First-principles data

We ran r2SCAN on SrGa2Te4 in Cccm and found that its density ρ is 5.17 g cm⁻³, its E_hull (compound itself excluded from the hull) is -20 meV/atom and its cohesion energy is 3.25 eV/atom.
We ran r2SCAN on Sc8ZrTi9B36 in R-3m and found that its formation energy is -1.02 eV/atom.
We ran r2SCAN on BaGaH5 in Pmn21 and found that its density ρ is 3.59 g cm⁻³, its E_hull (compound itself excluded from the hull) is -4 meV/atom and its cohesion energy is 2.70 eV/atom.
When SrCa3Ni in P-1 is calculated with r2SCAN+rVV10 (remark: the magnetic order is undecided), the maximum local magnetic moment is 0.06 Bohr magnetons, the saturation magnetisation μ_0M_s is 0.01 T, the unsigned degree of spin polarisation at EF is 5 % and the energetic preference for ferromagnetism over the lowest-lying alternative ordering is 2 meV per magnetic atom.
We ran r2SCAN on Co6GeB2 in Immm and found that its incompressibility is 225 GPa.
When Nb2Au3 in I4/mmm is calculated with r2SCAN+rVV10, the density ρ is 14.97 g cm⁻³, the E_hull (compound itself excluded from the hull) is 38 meV/atom, the cohesion energy is 5.14 eV/atom and the density of states at the Fermi level is 0.65 per eV per atom.
We ran r2SCAN on a defect chalcopyrite ZnIn2Te4(103) slab and found that its surface energy is 0.40 J/m².
As measured, BeSe (F-43m) has a bulk modulus of 92.2 GPa. We ran r2SCAN on NiAs-type BeSe and found that its incompressibility is 93 GPa.
We ran r2SCAN+rVV10 on La3N2Cl3 in Cmcm and found that its density ρ is 5.13 g cm⁻³, its E_hull (compound itself excluded from the hull) is 39 meV/atom and its cohesion energy is 5.58 eV/atom.
We ran r2SCAN+rVV10 on Sc5AsTe5 in C2/m and found that its elastic shear modulus is 41 GPa and its E is 100 GPa.
We ran r2SCAN on a BaIn6Sn(101) slab in P4/mmm and found that its surface energy is 0.51 J/m².
We ran r2SCANh on Y3InO6 in R-3 and found that its V/N is 14.4 A^3/atom.
When Ti2TaInC2 in P63/mmc is calculated with r2SCAN, the V/N is 13.7 A^3/atom.
We ran HSE06, as a correction to r2SCAN+rVV10 on a Cu3VTe3Se(11-20) slab in R3m (against: InP) and found that its ionization energy (HSE06) is 4.58 eV and its HSE06 electron affinity is 3.52 eV.
When Pd2ZnSi in P21 is calculated with r2SCAN, the formation energy is -0.55 eV/atom.
We ran r2SCAN+rVV10 on a CuCdAlTe3(100) slab in Cm (remark: may be polar) and found that its surface energy is 0.50 J/m².
We ran HSE06 on CaMg2Bi2 in P-3m1 and found that its calculated band gap is 1.06 eV.
We ran GW (G₀W₀@r2SCAN) on Pt3P2S8 in P-3m1 (start: r²SCAN) and found that its calculated band gap is 3.28 eV.
When a LiTh2Si2(201) slab in P4/mbm is calculated with r2SCAN, the surface energy is 1.31 J/m².
We ran r2SCAN on a B2 LaTl(221) slab and found that its work function Φ is 3.18 eV.
When FeNi4 in I4/m is calculated with r2SCAN, the incompressibility is 211 GPa.
We ran r2SCAN+rVV10 on CoAs in P63/mmc and found that its elastic shear modulus is 87 GPa and its E is 221 GPa.
When YB in R-3m is calculated with r2SCAN+D4, the formation energy is -0.43 eV/atom.
We ran HSE06 on Tl2HgSiTe4 in I-42m and found that its calculated band gap is 0.88 eV.
When a TiSi2-type TiGe2(131) slab is calculated with r2SCAN, the Ead (intact H2O, r2SCAN) is -1.05 eV.
When interstitial S (S_i) in Mn3CoSi4 in R3 is calculated with r2SCAN (remark: with one Si atom pushed out of its site), the lattice volume expansion due to a single sulfur interstitial is 21.2 Å³.
We ran r2SCAN on Ca2InN in Cmcm and found that its formation energy is -0.84 eV/atom.
When the (221) surface of V3MnIr4 in Cmmm is calculated with r2SCAN, the surface energy is 2.39 J/m².
We ran r2SCAN on a Fe7Co2(12-33) slab in P-3m1 and found that its surface energy is 2.78 J/m².
We ran PBEsol on the (102) surface of W2C in Pbcn and found that its surface energy is 3.01 J/m².
We ran r2SCAN+rVV10 on Cd3ZnTe4 in I-42m and found that its A({001})/A_total from the Wulff construction is 1.3 %.
When HfTa5C4 in C2/m is calculated with r2SCAN, the formation energy is -0.68 eV/atom.